First-principles data

Within rev-vdW-DF2, cyclo[C(CHCH3)CHCHCHCH] adsorbed on Ru/Si-terminated CsCl-type RuSi(110) precovered with 12.3 Si per nm² (0.97 nm² cell) (remark: this method missed its lab check on clean surfaces) is found to have an E_ads (negative if bound) of -1.54 eV.
BH3 adsorbed on F-precovered Mo(321) with 10.8 F atoms per nm² (in-plane cell area 1.11 nm²) was studied in optB88-vdW//rev-vdW-DF2 (remark: the same calculation in rev-vdW-DF2 missed its lab check on clean surfaces; the layer rearranges into a higher form than its reference, and a lower one may exist), where its E_ads (negative if bound) equals -1.48 eV and its change in adsorption energy relative to the clean surface (positive = weaker binding) equals 1.16 eV.